Computed values

Hf3S2Se3Te in Cm, monoclinic, two-dimensional crystal, 2 ML | optB86b-vdW | VBM depth below vacuum 5.19 eV
lanthanum orthotantalate (LaTaO4) in I41/a, tetragonal, (001)-oriented surface, 11.5 Å slab | r2SCAN | VBM depth below vacuum 7.12 eV
Cs2LiFeCl6 (110) surface in Fm-3m, cubic, 14.1 Å slab | r2SCAN+rVV10 (remark: not the ground state) | VBM depth below vacuum 6.87 eV
KCuTe, film, in (11-20) orientation,, thickness ≈ 11 Å, indices referred to the ordered cell, Rb substituted for the outermost K | HSE06 | VBM depth below vacuum 4.16 eV
SnSe5 in C2/m, sheet, 4 layers | HSE12s | VBM depth below vacuum 6.07 eV
TaAsO5, film, in (100) orientation,, thickness ≈ 10 Å, indices referred to the ordered cell, S substituted for the outermost O | r2SCAN | VBM depth below vacuum 6.47 eV
YHSe2, neutral missing Se atom (VSe) (3-fold site) in a sheet, supercell size: 32 atoms | r2SCAN (remark: doubtful) | VBM depth below vacuum 6.37 eV
K4BeP2 (11-20) surface in R-3m, rhombohedral, 11.0 Å slab | r2SCAN | VBM depth below vacuum 2.67 eV
SrYAuSe3 (010) surface in P21/m, monoclinic, 4.1 Å slab | PBEsol | VBM depth below vacuum 5.04 eV
ScIn3S6 in P21/m, (010) surface, 5.7 Å film | r2SCAN | VBM depth below vacuum 6.53 eV
ytterbium dibromide (YbBr2) in Pbca, orthorhombic, (010)-oriented surface, 13.5 Å slab | HISS | VBM depth below vacuum 7.03 eV
Ac2SiBr2 in P-3m1, trigonal, two-dimensional crystal, layer count 1 | HISS | VBM depth below vacuum 5.07 eV
YGaN2 (11-20) surface in P3m1, trigonal, 7.0 Å slab | HSEsol | VBM depth below vacuum 4.26 eV
lapieite (CuNiSbS3), (010)-oriented surface, 11.1 Å slab | SOGGA | VBM depth below vacuum 4.95 eV
PtBiS (001) surface in P213, cubic, 6.3 Å slab | MS-B86bl | VBM depth below vacuum 4.46 eV
K2MgGeSe4, film, in (100) orientation,, ~12 Å thick, indexed on the ordered crystal's axes | HSE06 | VBM depth below vacuum 6.44 eV
cadmium diiodide (CdI2) in P-3m1, trigonal, two-dimensional crystal, 3 ML | PBEsol+D3(BJ) | VBM depth below vacuum 6.35 eV
K2LaO6At in Fm-3m, (110) surface, 9.2 Å film | LAK | VBM depth below vacuum 5.77 eV
Na2BaSiSe4 (100) surface in I-42m, tetragonal, 7.4 Å slab | r2SCAN | VBM depth below vacuum 6.08 eV
Sn5HgSe6 (010) surface in C2/m, monoclinic, 12.5 Å slab | r2SCAN | VBM depth below vacuum 4.48 eV
Sb6S2Se2Te5 in C2/m, sheet, 2 layers | LDA | VBM depth below vacuum 5.22 eV
Cs2RbAsF6 (110) surface in Fm-3m, cubic, 6.6 Å slab | r2SCAN-L | VBM depth below vacuum 5.08 eV
SnGe (100) surface in P21, monoclinic, 12.6 Å film with H-terminated surfaces | r2SCAN+D3(BJ)-ATM | VBM depth below vacuum 4.93 eV
RbAgH2Br4 (010) surface in I222, orthorhombic, 4.0 Å slab | r2SCAN+D3(BJ)-ATM | VBM depth below vacuum 6.26 eV